{"formula": "MoReS4", "sg": "Cm", "xc": "PW91", "remark": "doubtful: it includes the strain energy of another functional's geometry", "E_f [eV per atom]": -0.59}